intermetallic LaYPtRh (Amm2); HSE06 hybrid DFT; formation energy -1.13 eV atom⁻¹
Ca2ZnCd3Ga2Al2 (C2), +1.5% shear strain between [001] and [010]; SevenNet-0 (machine-learned potential) (remark: without LO-TO splitting); highest Γ-point phonon frequency 242 cm⁻¹
Ag2In (C2/c); HISS; electronic density of states near the Fermi level (within about 0.2 eV) 0.251 states/eV per atom
Be₂Cd₂S₃Se (R3m), under uniaxial strain of -0.5% in the [11̄00] direction; r²SCAN+rVV10; average volume per atom 20.1 Å³ per atom
Cu4Hg2SiGeS8 (Pm), -0.5% uniaxial strain along [100]; HSE06 hybrid DFT; lattice constant a 6.283 angstrom; b-axis lattice constant 7.691 angstrom; lattice parameter c 6.566 angstrom; density ρ 5.299 g/cm^3; mean nearest-neighbour distance 2.264 angstrom; smallest first-neighbour distance of mercury 2.542 angstrom
InAl3PAs3 (Pmm2), at 2 GPa; GGA-PBEsol; theoretical VBM–CBM gap 1.13 eV
La2PdGa (Amm2); GGA-PBEsol; electronic density of states near the Fermi level (within about 0.2 eV) 1.123 states/eV per atom; average Fermi velocity 2.332 10⁵ m/s; Voigt–Reuss–Hill shear modulus 8.87 GPa; polycrystalline Young's modulus (Hill) 25.40 GPa; direction-averaged Drude plasma frequency 2.970 eV; directionally averaged resistivity–mean free path product 15.72 10⁻¹⁶ Ω m²
Ba2CuO2F (R-3m), +1% biaxial strain in the (0001) plane; GGA-PBEsol; average volume per atom 21.1 Å³ per atom
ordered Ge₀.₅Si₀.₅C (P6̄m2), 1.5 GPa; r²SCAN+D3(BJ); average volume per atom 14.3 Å³ per atom
PbSnSSe (P2/m); HSE06 hybrid DFT; formation energy -0.46 eV atom⁻¹
intermetallic Ba₂AgCu₂ (R3̄m); HSE06 hybrid DFT (remark: doubtful); electronic density of states near the Fermi level (within about 0.2 eV) 0.550 states/eV per atom
calcium yttrium gold oxide (Ca₂YAuO₆) (Fm3̄m); MACE-MPA-0 (machine-learned potential) (remark: without LO-TO splitting); highest Γ-point phonon frequency 764 cm⁻¹